compound	symmetry	system	theory	remark	result
Ti5Ge3N	P63/mcm	neutral interstitial O (O_{i}), 36-atom cell	r2SCAN	-	average DOS within approximately ±0.4 eV of the Fermi level 0.495 states/eV per atom
intermetallic MgLaSn	I4/mmm	neutral Sn vacancy (V_{Sn}), 30-atom cell	PBEsol	-	average DOS within approximately ±0.4 eV of the Fermi level 0.615 states/eV per atom
Ge3Si4	I-4m2	neutral Ge vacancy (V_{Ge}) (site 4 of 4), 28-atom cell, Ge-rich	LDA	doubtful: it includes the strain energy of another functional's geometry	energy of formation 3.55 eV
Pd2AsSe	P21/c	(001) surface, 5.7 Å film	HSE06	doubtful: it includes the strain energy of another functional's geometry	γ_surf 0.67 J/m²
Fr8HfZrTe8	Amm2	-	PBEsol	-	ΔE_mix vs. I-42m Fr4HfTe4 and I-42m Fr4ZrTe4 0.021 meV/atom
La3Rh2Ga3	P-62m	-	HSE06	-	calculated bandgap 0.00 eV
ZrSnSe4	P2/c	sheet, 2 layers	r²SCAN+D3(BJ)	-	CBM depth below vacuum 5.62 eV
intermetallic HfPdZn2	F-43m	-	MS-PBEl	-	average DOS within approximately ±0.2 eV of the Fermi level 0.393 states/eV per atom; avg. Fermi velocity v_F 5.000 10⁵ m/s
PdGeSe4	-	neutral Pd vacancy in a sheet, 36-atom cell, from the pure elements	r2SCAN	-	energy of formation 4.57 eV
Ga4In2Te3S3	Cm	free-standing 2D crystal, 1 layer	r²SCAN+D3(BJ)	doubtful	CBM depth below vacuum 4.01 eV
intermetallic TiTaSn(001) surface	I4/mmm	14.6 Å film	PBEsol	-	calculated bandgap 0.00 eV
lanthanum copper oxide La3CuO6	-	film, in (110) orientation,, about 10 Å thick (on the ordered crystal's own axes), with Se for the outermost O	HSEsol	-	ionisation energy 6.22 eV